{"compound": "PdPt₂Sb₂", "space_group": "R3̄m, rhombohedral", "system": "-1% uniaxial strain along [1-100]", "method": "HSE06 hybrid DFT", "density of electronic states g(E) within roughly 0.2 eV on either side of the Fermi level [states/eV per atom]": 0.323, "strain energy per atom [meV atom⁻¹]": 0.393, "axial stress under uniaxial loading (tensile positive) [GPa]": -0.682}
{"compound": "Cu₂Ga₂Ge", "space_group": "P3̄m1, trigonal", "method": "r2SCAN+D3(BJ)-ATM", "density of electronic states g(E) within roughly 0.2 eV on either side of the Fermi level [states/eV per atom]": 0.325}
{"compound": "RuNiCu", "space_group": "P4mm, tetragonal", "system": "on the lattice of CoNiCu", "method": "AM05", "density of electronic states g(E) within roughly 0.2 eV on either side of the Fermi level [states/eV per atom]": 1.084}
{"compound": "Y₃GaSe₂", "space_group": "Immm, orthorhombic", "system": "+2% biaxial strain in the (001) plane", "method": "r2SCAN meta-GGA", "density of electronic states g(E) within roughly 0.2 eV on either side of the Fermi level [states/eV per atom]": 0.225, "strain energy per atom [meV atom⁻¹]": 8.204, "mean in-plane stress (negative in compression) [GPa]": 2.555}
{"compound": "Ta₂W₄Mo", "space_group": "R3̄m, rhombohedral", "method": "optB86b-vdW", "density of electronic states g(E) within roughly 0.2 eV on either side of the Fermi level [states/eV per atom]": 0.398}
{"compound": "CsCl-type NiAl", "method": "HSE06 hybrid DFT", "density of electronic states g(E) within roughly 0.2 eV on either side of the Fermi level [states/eV per atom]": 0.300, "⟨vF⟩ [10⁵ m/s]": 9.603}
{"compound": "WMo3N4", "space_group": "P3m1", "method": "GGA-PBEsol", "density of electronic states g(E) within roughly 0.2 eV on either side of the Fermi level [states/eV per atom]": 0.673, "G_VRH [GPa]": 64.83, "Young's modulus (Voigt–Reuss–Hill average) [GPa]": 181.0, "second-order elastic constant C11 [GPa]": 339.6, "second-order elastic constant C12 [GPa]": 205.2, "second-order elastic constant C13 [GPa]": 256.8}
{"compound": "CaZnGe", "space_group": "F4̄3m, cubic", "method": "r2SCAN meta-GGA", "density of electronic states g(E) within roughly 0.2 eV on either side of the Fermi level [states/eV per atom]": 0.079}
{"compound": "PdNi₅", "space_group": "Cmmm, orthorhombic", "method": "vdW-DF-C09", "density of electronic states g(E) within roughly 0.2 eV on either side of the Fermi level [states/eV per atom]": 1.679, "near-EF spin polarization [%]": -80.44, "largest local magnetic moment (spin contribution) [μ_B]": 0.677}
{"compound": "SrCd₄", "space_group": "I4/mmm, tetragonal", "method": "HSE06 hybrid DFT", "density of electronic states g(E) within roughly 0.2 eV on either side of the Fermi level [states/eV per atom]": 0.458}
{"compound": "PdAuSb₂", "space_group": "P3̄m1, trigonal", "method": "AM05", "density of electronic states g(E) within roughly 0.2 eV on either side of the Fermi level [states/eV per atom]": 0.397, "⟨vF⟩ [10⁵ m/s]": 7.481}
{"compound": "HfTaSi", "space_group": "Fmmm, orthorhombic", "method": "GGA-PBEsol", "density of electronic states g(E) within roughly 0.2 eV on either side of the Fermi level [states/eV per atom]": 0.545, "G_VRH [GPa]": 123.0, "Young's modulus (Voigt–Reuss–Hill average) [GPa]": 302.1, "ħω_p (directional average) [eV]": 3.988, "⟨ρλ⟩ (orientational average) [10⁻¹⁶ Ω m²]": 14.13, "energy relative to the P4/nmm phase [meV atom⁻¹]": -7.61}
{"compound": "Si₃Al₅", "space_group": "Cmmm, orthorhombic", "system": "on the lattice of Ga3Al5", "method": "r2SCAN meta-GGA", "density of electronic states g(E) within roughly 0.2 eV on either side of the Fermi level [states/eV per atom]": 0.399}
{"compound": "V₂Cu", "space_group": "Fmmm, orthorhombic", "method": "r2SCAN+SOC", "density of electronic states g(E) within roughly 0.2 eV on either side of the Fermi level [states/eV per atom]": 0.748, "⟨vF⟩ [10⁵ m/s]": 3.577}
{"compound": "Sr₂ScAlO₆", "space_group": "Fm3̄m, cubic", "method": "DFT-LDA", "density of electronic states g(E) within roughly 0.2 eV on either side of the Fermi level [states/eV per atom]": 0.780}
{"compound": "In₂AgZn", "space_group": "Pm, monoclinic", "system": "on the lattice of Au2AgZn", "method": "DFT-LDA", "density of electronic states g(E) within roughly 0.2 eV on either side of the Fermi level [states/eV per atom]": 0.327, "⟨vF⟩ [10⁵ m/s]": 10.94}
{"compound": "Nb4N5", "space_group": "I4/m", "system": "-0.8% biaxial strain in the (001) plane", "method": "r2SCAN meta-GGA", "density of electronic states g(E) within roughly 0.2 eV on either side of the Fermi level [states/eV per atom]": 0.191, "strain energy per atom [meV atom⁻¹]": 2.763, "mean in-plane stress (negative in compression) [GPa]": -5.092}
{"compound": "CoAl₃", "space_group": "P4/mmm, tetragonal", "system": "on the lattice of TiAl3", "method": "GGA-PBEsol", "density of electronic states g(E) within roughly 0.2 eV on either side of the Fermi level [states/eV per atom]": 0.491, "⟨vF⟩ [10⁵ m/s]": 5.861, "ħω_p (directional average) [eV]": 6.656, "bare in-plane plasma frequency ωp,ab [eV]": 6.822, "ħω_p,c [eV]": 6.312, "⟨ρλ⟩ (orientational average) [10⁻¹⁶ Ω m²]": 9.596}
{"compound": "MnRh2Al3", "space_group": "P4/mmm", "system": "on the lattice of MnCo2Al3", "method": "r2SCAN+SOC", "density of electronic states g(E) within roughly 0.2 eV on either side of the Fermi level [states/eV per atom]": 0.332, "largest local magnetic moment (spin contribution) [μ_B]": 1.856, "maximum absolute local orbital moment [μ_B]": 0.024}
{"compound": "Co₄AlIn₂Ge", "space_group": "Pmmm, orthorhombic", "method": "r2SCAN+rVV10", "density of electronic states g(E) within roughly 0.2 eV on either side of the Fermi level [states/eV per atom]": 0.404, "near-EF spin polarization [%]": 4.10, "largest local magnetic moment (spin contribution) [μ_B]": 0.884}
{"compound": "Cr5Cu", "space_group": "Cmmm", "method": "GGA-PBEsol", "density of electronic states g(E) within roughly 0.2 eV on either side of the Fermi level [states/eV per atom]": 0.908, "G_VRH [GPa]": 86.31, "Young's modulus (Voigt–Reuss–Hill average) [GPa]": 233.0, "νH": 0.350, "longitudinal sound velocity vl (polycrystalline) [km s⁻¹]": 6.844, "aggregate shear-wave velocity VS [km s⁻¹]": 3.289}
{"compound": "SrHgCu₂As₂", "space_group": "P3̄m1, trigonal", "method": "HSE06 hybrid DFT", "density of electronic states g(E) within roughly 0.2 eV on either side of the Fermi level [states/eV per atom]": 0.132}
{"compound": "Ti₆Ga₂N", "space_group": "P3̄m1, trigonal", "method": "HSE06 hybrid DFT", "density of electronic states g(E) within roughly 0.2 eV on either side of the Fermi level [states/eV per atom]": 0.691}
{"compound": "Hf₂GaN", "space_group": "P6₃/mmc, hexagonal", "method": "PBEsol+SOC", "density of electronic states g(E) within roughly 0.2 eV on either side of the Fermi level [states/eV per atom]": 0.294}
{"compound": "HfSnTe₄", "space_group": "P3m1, trigonal", "method": "HSE12+SOC", "density of electronic states g(E) within roughly 0.2 eV on either side of the Fermi level [states/eV per atom]": 0.109}
{"compound": "C40 TaGe₂", "method": "WC", "density of electronic states g(E) within roughly 0.2 eV on either side of the Fermi level [states/eV per atom]": 0.382}
{"compound": "LaCu₂Ga₃", "space_group": "P6/mmm, hexagonal", "method": "BLYP", "density of electronic states g(E) within roughly 0.2 eV on either side of the Fermi level [states/eV per atom]": 0.372}
{"compound": "alpha-Bi", "method": "r2SCAN+rVV10", "density of electronic states g(E) within roughly 0.2 eV on either side of the Fermi level [states/eV per atom]": 0.067}
{"compound": "Mo3Ir", "space_group": "Pm-3n", "system": "at 2.5 GPa", "method": "HSE06 hybrid DFT", "density of electronic states g(E) within roughly 0.2 eV on either side of the Fermi level [states/eV per atom]": 0.806}
{"compound": "TiNbGe", "space_group": "I4/mmm, tetragonal", "method": "WC", "density of electronic states g(E) within roughly 0.2 eV on either side of the Fermi level [states/eV per atom]": 0.558}
{"compound": "gamma-TiCu", "space_group": "P4/nmm", "system": "+1.5% shear strain between [100] and [001]", "method": "GGA-PBEsol", "density of electronic states g(E) within roughly 0.2 eV on either side of the Fermi level [states/eV per atom]": 0.602, "⟨vF⟩ [10⁵ m/s]": 3.910, "strain energy per atom [meV atom⁻¹]": 0.986, "shear stress component [GPa]": 1.482}
{"compound": "YCuSn", "space_group": "P6₃mc, hexagonal", "system": "on the lattice of ZrCuSn", "method": "DFT-LDA", "density of electronic states g(E) within roughly 0.2 eV on either side of the Fermi level [states/eV per atom]": 0.214}